compound  symmetry  case  functional  remark  result
tetragonal Nb₅Ir₄Pd (101)  P4/mmm, #123  t_film = 8.4 Å  SOGGA  -  calculated band gap 0.00 eV
orthorhombic Hf₂TiMoN₂ (010)  Amm2, #38  t_film = 3.7 Å  HISS  -  calculated band gap 0.00 eV
tetragonal BeCdGe₂P₄  I4̄, #82  Pb incorporated on the Ge sublattice (PbGe) (site 1 of 2), 1 out of 10  SG4  -  calculated widest gap near the Fermi level 0.750 eV; calculated gap between filled and empty levels 0.750 eV
tetragonal Hf₂Zr₃C₂N₃  I4/mmm, #139  -  DFT-r2SCAN  -  formation energy -1.66 eV/atom
monoclinic V₅S₈  C2/m, #12  B incorporated on the S sublattice (B_S) (site 2 of 3), 1 out of 16  vdW-DF2  doubtful  net spin moment of the cell 7.077 μB; largest spin moment on one atom 1.664 μB
tetragonal TiCu₈ (100)  I4/mmm, #139  t_film = 7.7 Å  DFT-HSE06  -  density of states within about 0.2 eV of the Fermi level 0.440 states/eV per atom
SrGa2S4  I422  -  DFT-HSE06  -  onset of strong absorption (10 per μm) 4.728 eV; reflectance at 589 nm 14.96 %; refractive index at 589 nm 2.262; extinction coefficient at 589 nm 0.000; refractive index at 193 nm 3.043; extinction coefficient at 193 nm 1.258
tetragonal LiAg₂SbS₄  I4̄, #82  -  DFT-HSE06  -  calculated widest gap near the Fermi level 1.858 eV; calculated gap between filled and empty levels 1.858 eV
monoclinic Pt₇Cu₅  C2, #5  Ni incorporated on the Pt sublattice (NiPt) (site 3 of 5), 1 out of 21  DFT-PBEsol  -  density of states within about 0.4 eV of the Fermi level 0.946 states/eV per atom
tetragonal Mg₄Cu₅Zn  P4/mmm, #123  -  SOGGA  -  density of states within about 0.4 eV of the Fermi level 0.285 states/eV per atom
trigonal TiWN₂  P3m1, #156  -  r2SCAN+D3(BJ)  -  formation energy -0.84 eV/atom
orthorhombic YLu₃S₃O₄  Amm2, #38  -  MACE-MPA-0 (machine-learned potential)  -  bulk modulus 94 GPa
orthorhombic ZrNiInSe₃  Cmcm, #63  neutral Ni-on-Zr antisite defect (NiZr), calculated in a cell of 36 atoms  HISS  -  density of states within about 0.4 eV of the Fermi level 0.348 states/eV per atom
monoclinic Mg₂CdO₃ (010)  Cc, #9  t_film = 15.1 Å  HISS  doubtful: it includes the strain energy of another functional's geometry  surface energy 1.20 J/m2
ScZrBi  -  slab cut parallel to the (001) plane, film thickness ~8 Å, plane indexed on the ordered lattice  mTASK  -  work function 1.87 eV
monoclinic LaAuS₂  Pc, #7  -  DFT-HSE06  -  calculated widest gap near the Fermi level 2.625 eV; calculated gap between filled and empty levels 2.625 eV